{"compound": "VTe2", "space_group": "P-6m2", "system": "on the lattice of MoTe2", "method": "rVV10", "remark": "without LO-TO splitting", "ω_max(Γ) [cm⁻¹]": 282}
{"compound": "Li4HgN2", "space_group": "No. 166", "method": "DFT-PBEsol", "remark": "without LO-TO splitting", "ω_max(Γ) [cm⁻¹]": 645}
{"compound": "CsRbPdF4", "space_group": "No. 47", "method": "LC-ωPBE", "remark": "without LO-TO splitting", "ω_max(Γ) [cm⁻¹]": 522}
{"compound": "Ir3Zn", "space_group": "Cmmm", "method": "DFT-PBEsol", "remark": "without LO-TO splitting", "ω_max(Γ) [cm⁻¹]": 217}
{"compound": "YCd2PO6", "space_group": "No. 148", "method": "DFT-r2SCAN", "remark": "without LO-TO splitting", "ω_max(Γ) [cm⁻¹]": 802}
{"compound": "InAlSe3", "space_group": "No. 12", "system": "at 3 GPa", "method": "rVV10", "remark": "without LO-TO splitting", "ω_max(Γ) [cm⁻¹]": 378}
{"compound": "Cd2ZrO4", "space_group": "No. 74", "method": "r2SCAN+D3(BJ)", "remark": "without LO-TO splitting", "ω_max(Γ) [cm⁻¹]": 640}
{"compound": "Al4N3P", "space_group": "Pm", "system": "-1.5% biaxial strain in the (001) plane", "method": "DFT-PBEsol", "remark": "without LO-TO splitting", "ω_max(Γ) [cm⁻¹]": 725}